adsorption structure of SiF4 on bare, non-hydroxylated m-ZrO2(-111), undissociated, 0.75 molecules/nm² by RPBE-D3//r2SCAN+rVV10 (remark: not checked against measurements; at best metastable, as a reacted form is lower in r2SCAN+rVV10) => adsorption energy (negative if bound) -1.22 eV
Si3H8 adspecies on the Si termination of Mo3Si(110) by RPBE//rev-vdW-DF2 (remark: the same calculation in rev-vdW-DF2 missed its lab check) => adsorption energy (negative if bound) -0.95 eV, formation energy (against SiH4(g) and H2(g)) -0.75 eV
SiH4 adsorbed on fluorinated bixbyite Y2O3(111) with 3.1 bridging F per nm², undissociated, 0.52 molecules/nm² by HSE06-D3//r2SCAN+rVV10 (remark: not checked against measurements) => adsorption energy (negative if bound) -0.79 eV
HF adsorbed on clean Ge(100)-(2×2), primitive cell, buckled dimers, undissociated, 0.78 molecules/nm² by RPA@PBEsol//r2SCAN+rVV10 (remark: not checked against measurements) => adsorption energy (negative if bound) -0.14 eV